Calculated properties

Formula  Space group  Case  Functional  Remark  Result
NbAs  I41md  -  PBEsol on rescaled r2SCAN geometries  not checked against measurements  bulk Sharvin conductance per unit area in the [110] direction at 300 K 0.0615 ×10¹⁵ S/m²
wurtzite AlN with Sc on 50% of the cation sites  -  stress-free, one quasi-random Al24Sc24N48 cell  DFT (r2SCAN)  the same calculation in r2SCAN+rVV10 missed its lab check  high-frequency dielectric constant perpendicular to the c axis 5.32; ε_∞,∥ 5.65
2-dimethylaminoethanol adsorbed on bare Cu(111)  -  adsorbed without dissociation, 1.14/nm²  r2SCAN+rVV10  -  Bader charge on the adsorbate (net, positive for electron loss) 0.01 e; ΔΦ -0.85 eV
zircon (ZrSiO4)  -  arsenic substitutional on oxygen, optimal growth conditions for doping, As at 0 eV and O at -4.3 eV on a chemical-potential scale where the pure elements are 0  r2SCAN with HSE06 band edges  not checked against measurements  defect formation energy ΔH_D,q (q = +2, E_F = E_V) -0.58 eV; defect formation energy ΔH_D,q (q = +1, E_F = E_V) 2.12 eV; defect formation energy ΔH_D,q (q = 0, E_F = E_V) 5.36 eV; defect formation energy ΔH_D,q (q = -1, E_F = E_V) 9.48 eV; formation energy with the Fermi level at midgap 5.35 eV
(CH3)3CNH2 on Rh(111)  -  -  r2SCAN+rVV10//rev-vdW-DF2  the same calculation in rev-vdW-DF2 missed its lab check; the slab's lower magnetic state isn't used  adsorption energy, with more negative values meaning stronger binding -1.67 eV; formation energy relative to CH4(g), NH3(g) and H2(g) 1.26 eV
β-Si3N4  P63/m, no. 176  interstitial carbon atom, total magnetic moment 0 μB for q = +4 and 1 μB for q = +3  DD-r2SCAN  an unsure charge correction  mass-weighted lattice relaxation ΔQ between the +4 and +3 charge states 1.39 amu^½ Å; largest shift in atomic position between the relaxed +4 and +3 charge states 0.24 Å
amorphous-phase InGaZnO4  -  O atom (bonded to 4 Zn; 3.04 Å from the defect) at interstitial H (charge +1; as a hydroxyl; nearest metals Zn at 2.4 Å, In at 2.7 Å, In at 2.9 Å, Zn at 2.9 Å and In at 2.9 Å)  HSE06 on r2SCAN geometries  such values missed their lab check; a learned potential made the glass; includes a lasting rearrangement of the glass  ¹⁷O NMR quadrupolar coupling parameter C_Q 2.66 MHz
SiBrI2(ads) → SiI2(ads) + Br(ads) on hexagonal MoSi2(10-11) (Si termination)  -  -  rev-vdW-DF2  not checked against measurements; the surface itself rearranges  reaction energy for separately adsorbed reactants and products -0.83 eV
aqueous-phase Si–O bond scission via O-attack of NH2OH on the SiO2 model cluster Si(OSiH3)2(OH)-OSiH3  -  extra explicit waters: 3, etchant: 1 M, mechanism: associative  r2SCAN-D4/SMD//B3LYP-D4  this method missed its lab check; the change with temperature is unreliable  log10 of the reaction rate per bond in 1/s from the Eyring equation at 80 °C with 1 M etchant -1.2
bare alpha-Al2O3 (0001)  -  Si atom (in Cl3Si; bonded to 3 Cl, and to O of the surface) of reacted SiCl4 (split into Cl3Si (on Al and O) and Cl (on Al)), surface coverage 0.73 nm⁻²  r2SCAN on r2SCAN+rVV10 geometries  other products may be lower  Bader atomic charge q(Si) in the electronic ground state 2.98 e; Si Bader charge (core-hole state, incl. hole charge) 2.59 e; increase in the adsorbate's Bader electron population with the core hole (an overestimate of the charge transfer) 0.29
SiH2F2 on Mo(321)  -  -  rev-vdW-DF2  this method missed its lab check; some starts fell apart, so it may be short-lived  adsorption energy, with more negative values meaning stronger binding -2.02 eV; formation energy relative to HF(g), SiH4(g) and H2(g) -4.49 eV
amorphous-phase Ga2O3  -  Ga atom (bonded to 4 O; 3.56 Å from the defect) at interstitial H (charge +1; as a hydroxyl; nearest metals Ga at 2.5 Å, Ga at 2.7 Å, Ga at 2.8 Å, Ga at 2.8 Å and Ga at 2.8 Å)  LAK on r2SCAN geometries  such values missed their lab check; a learned potential made the glass  ⁷¹Ga C_Q -11.5 MHz
AlN  -  native nitrogen interstitial neighboring an interstitial hydrogen atom, charge 0, atom: Al with 5 N at 1.87 to 2.10 Å, 1.9 Å from the defect  DFT (r2SCAN)  -  ground-state q_Bader(Al) 2.42 e; change in Al Bader charge relative to the perfect crystal 0.02 e
Cu2O(100) with 5.6 bridging OH per nm² (a model of copper's native oxide)  -  reaction HfCl4 → HfCl3* + Cl* at a full inhibitor layer of butanethiol (bound by BuSH + OH* → C4H9S* + H2O; 5.6 per nm²), 1.43 nm² cell  rev-vdW-DF2//r2SCAN+rVV10  not checked against measurements; from a constrained structure, not a true saddle  transition-state energy relative to the separated reactants 3.79 eV; energy barrier with respect to the adsorbed state 4.07 eV; increase in TS energy caused by the inhibitor, relative to the uninhibited surface, each at its best site 4.59 eV
amorphous mixed oxide of indium, gallium and zinc in the atomic proportions 1:1:2  -  O atom (bonded to 2 In and 1 Zn; 3.61 Å from the defect) at an O vacancy (charge +2; the missing O was bonded to 1 Ga and 2 Zn; nearest metals Zn at 1.9 Å, Zn at 2.1 Å, Ga at 2.6 Å, Ga at 3.1 Å and Zn at 3.2 Å)  DFT (r2SCAN)  not checked against measurements; a learned potential made the glass; without the cell's charged background, about 0.2 eV higher per unit of positive charge; with the core hole its sign may differ  O 1s binding energy shift without final-state effects, relative to the O average in the defect-free film -0.50 eV; initial-state O 1s core-level binding energy shift relative to the same atom in the defect-free structure -0.04 eV
isolated Ru_ad on Ta(110) (biaxial tension, ε = 1.5%)  -  -  r2SCAN+rVV10  -  nearest-neighbor Ta distance at the saddle point of the minimum-barrier hop 2.36 Å; height above the topmost atom of the clean surface at the saddle point of the lowest-barrier hop 1.77 Å; net Bader charge at the saddle point of the lowest-energy hopping path -0.92 e; absolute value of the Hirshfeld-projected spin moment on the adatom, easiest-hop TS 0.00 Bohr magnetons
the gas-phase dissociative electron attachment e⁻ + ZnCl(dmae) → Zn(dmae)⁻ (rearranged) + Cl  -  dmae: 2-dimethylaminoethoxo  ωB97M-V//ωB97X-D3(BJ)  not checked against measurements  thermodynamic threshold energy at 0 K 3.47 eV
gaseous SiMe(OSiMe3)  -  name: methyl(trimethylsiloxo)silicon  ωB97M-V//ωB97X-D3(BJ)  not checked against measurements  adiabatic EA 0.10 eV
amorphous mixed oxide of indium, gallium and zinc in the atomic proportions 3:1:2  -  In atom (bonded to 6 O; 2.57 Å from the defect) at an O vacancy (charge 0; the missing O was bonded to 3 In; nearest metals In at 1.3 Å, In at 1.9 Å, In at 2.6 Å, In at 3.6 Å and Zn at 3.8 Å)  DFT (r2SCAN)  such values missed their lab check, which had only other elements; a learned potential made the glass  ¹¹⁵In quadrupolar coupling constant C_Q -281 MHz; electric field gradient asymmetry parameter 0.15
gas-phase reaction TiBr4 + H2S → TiBr3(SH) + HBr  -  -  transition-state theory on PBE0-D3(BJ)  not checked against measurements; the barrier from the reactants' complex may be much higher  log10 of the rate per molecule in s⁻¹ at a co-reactant partial pressure of 100 Pa and 200 °C -4.8; log10 of the rate per molecule in s⁻¹ at a co-reactant partial pressure of 100 Pa and 300 °C -3.4; log10 of the rate per molecule in s⁻¹ at a co-reactant partial pressure of 100 Pa and 400 °C -2.3
NaIrO3  Cmcm, no. 63  crystal structure from r2SCAN, cell edges a, c, b in order of increasing length  r2SCAN + Boltzmann transport with a constant mean free path  this method missed its lab check; so anisotropic that a polycrystal's value can lie far from the mean; numerically unsure, as it hardly conducts in one direction  apparent carrier concentration from the magnitude of the mean Hall coefficient at 295 K 2.44 ×10²² cm⁻³
gaseous IrCp(C2Me2)⁺  -  doublet, cation of: (2-butyne)(cyclopentadienyl)iridium  ωB97X-D3(BJ)  -  zero-point energy 4.697 eV
antipolar ZrO2 (orthorhombic, Pbca, No. 61) with cation-site occupancies of 12.5% Al and 6.25% Ge and a compensating O-site vacancy fraction of 3.12%  -  0 GPa, Zr26Al4Ge2O62 quasirandom supercell, single configuration  DFT (PBEsol)  not checked against measurements; the polar phase is strongly distorted  ΔE vs. Pca2_1 -9.6 meV per formula unit
[Hf(C2O4)(OH)2(H2O)3](aq) + C2H2O4(aq) = [Hf(C2O4)2(H2O)4](aq) + H2O  -  ligand, in any protonation state: oxalate  r2SCAN-D4/SMD//B3LYP-D4 with no outer waters  not checked against measurements, and ωB97M-V/SMD's mean absolute error on binding constants is 8.1 log units  logarithm of the equilibrium constant (log_10 K) at 25 °C 10.5
amorphous In-Ga-Zn oxide (In:Ga:Zn = 1:3:2)  -  O atom (neighbours Ga at 1.85 Å (which has 4 O), In at 2.14 Å (4 O), Zn at 2.14 Å (4 O), Zn at 2.16 Å (5 O); 2.4 Å from the defect) at an O vacancy (charge +2; the missing O was bonded to 1 In, 1 Ga and 2 Zn; nearest metals In at 2.4 Å, Zn at 2.5 Å, Zn at 2.8 Å, Ga at 3.0 Å and Ga at 3.3 Å)  LAK with a full core hole on r2SCAN geometries  such values missed their lab check; a learned potential made the glass  O K-edge XAS onset shift vs. the same atom in the defect-free structure 0.03 eV; O K-edge NEXAFS centroid shift referenced to the same atom without the defect -0.12 eV
reaction Ti(N(CH3)2)2Cl2(g) + 15/4 [AlH(CH3)2]2(g) → Al3Ti(s) + 2 Al(N(CH3)2)(CH3)2(g) + 2 Al(CH3)2Cl(g) + 1/2 AlH2(CH3)(g) + 13/2 CH4(g)  -  -  optB88-vdW//rev-vdW-DF2  this method missed its lab check, putting depositions too far uphill  reaction energy from total electronic energies -1.77 eV; reaction free energy at 200 °C with each gas at 1 bar -5.00 eV; reaction free energy at 300 °C with each gas at 1 bar -5.73 eV; reaction free energy at 400 °C with each gas at 1 bar -6.43 eV
reaction NbO(OH)3(g) + e⁻ → NbO(OH)2(g) + OH⁻(g)  -  -  B2GP-PLYP-D3(BJ)//ωB97X-D3(BJ)  not checked against measurements  thermodynamic threshold energy at 0 K 3.40 eV
dissociation of CrS2 into CrS and S in the gas phase  -  -  r2SCAN-D4//ωB97X-D3(BJ)  not checked against measurements  bond dissociation energy (BDE) at 0 K 3.76 eV
SiF3N(CH3)2_ads → SiF2N(CH3)2_ads + F_ads on silicon-terminated CoSi2(111)  -  -  optB88-vdW//rev-vdW-DF2  the same calculation in rev-vdW-DF2 missed its lab check; the saddle is mainly another motion than the bond's breaking  barrier height from the adsorbed reactant to the transition state 0.55 eV; apparent activation energy relative to the gas-phase reactant -0.07 eV
porous organosilicate glass (SiCOH) with two methyl groups to three Si (modelled as Si27C18O45H54)  -  one NH3 molecule, at one cell's bottleneck, centred 2.65 Å from the nearest atom of the undisturbed glass, closest contact N to H 2.60 Å  r2SCAN+rVV10  the glass is a bond-switching model  length of the jump through the saddle point 4.1 Å; max net atomic shift over the hop (glass atoms only) 0.2 Å; activation energy for that single hop out of the shallower well (coarser computational settings) 0.04 eV; single-hop migration barrier from the deeper site (coarser settings) 0.12 eV
cluster of 4 Al atoms on Ti(0001)  -  lowest-lying isomer found, unreacted with the support  DFT (PBEsol)  the same calculation in r2SCAN+rVV10 missed its lab check; a larger cell may hold a lower, longer shape; the program warned about an electronic state; the slab's magnetism may be an artefact  energy per atom to break the cluster up completely into isolated adatoms on the surface 0.24 eV; detachment energy of one atom to an isolated adatom 0.35 eV; formation energy per atom with respect to bulk metal -0.36 eV; mean adsorption energy per atom relative to free atoms (positive = exothermic) 4.17 eV; reaction energy for dissociation into adsorbed fragments of 2 and 2 atoms 0.44 eV
Si  -  interstitial hydrogen atom neighboring an interstitial carbon atom, charge 0, spin 1/2, about C1 symmetry, nucleus: Si with 1 C at 1.89 Å and 3 Si at 2.32 to 2.43 Å, 3.15 Å from the atom with the most spin  hybrid DFT (HSE06)  the isotropic part lacks core polarization  Si-29 contact hyperfine constant -53.0 MHz; ²⁹Si dipolar hyperfine coupling T (A∥ = a_iso + 2T) -1.62 MHz